{"formula": "Pt(111) (clean surface)", "case": "Cl atom (in BCl2; bonded to B) of the adsorbed product of the step BCl3 → BCl2* + Cl*, adsorbate coverage of 0.94 per nm²", "xc": "r2SCAN+rVV10", "remark": "the program warned about the relaxation's electronic state; the product may have lower forms", "length of the Cl–B bond [Å]": 1.78, "vertical distance above the highest heavy atom of the adsorbate-free surface [Å]": 3.0}